detailed balance with unit sticking on optB88-vdW//rev-vdW-DF2 gives Al(CH3CH(CH2)CH3)2(Me-AMD) adsorbed on the Al/Ru-terminated RuAl(110) surface (Me-amd: N,N'-dimethylacetamidinate) (remark: the same calculation in rev-vdW-DF2 missed its lab check on binding energies) a desorption rate constant at 200 °C, log10(k/s⁻¹) of -6.0, a desorption rate constant at 300 °C, log10(k/s⁻¹) of -1.2 and a desorption rate constant at 400 °C, log10(k/s⁻¹) of 2.3.